Simulation summary

| Crystal | System | Method | Remark | Result |
|---|---|---|---|---|
| dissociation of adsorbed N2O into adsorbed NO and N on CO-precovered Ir(111) (7.8 CO per nm²) | 1.03 nm² cell | harmonic transition-state theory on RPBE//rev-vdW-DF2 | the layer rearranges into a higher form than its reference, and a lower one may exist; the barrier may be too high, as the path starts above the reactants' lowest state; the reactant is unbound in this method, so this means little | log10 of the rate constant of the forward reaction in s⁻¹ at 200 °C 7.7; log10 of the rate constant of the forward reaction in s⁻¹ at 300 °C 8.7; log10 of the rate constant of the forward reaction in s⁻¹ at 400 °C 9.4 |
| reaction of adsorbed Rh(CH2CHCH2)(CO)2 with adsorbed O to give adsorbed Rh(CH2CHCH2)(CO) and adsorbed CO2 on Rh(211) pre-covered with 7.5 O atoms per nm² | 1.07 nm² cell | harmonic transition-state theory on optB88-vdW//rev-vdW-DF2 | the same calculation in rev-vdW-DF2 missed its lab check on clean surfaces' barriers; the layer rearranges into a higher form than its reference, and a lower one may exist; the barrier may be too low, as DFT didn't follow the whole path; DFT didn't follow the whole path; may be too fast, as any rise to the separated fragments isn't counted | log10(k_f/s⁻¹) at 200 °C, per site at unit coverages -1.0; log10(k_f/s⁻¹) at 300 °C, per site at unit coverages 1.5; log10(k_f/s⁻¹) at 400 °C, per site at unit coverages 3.2 |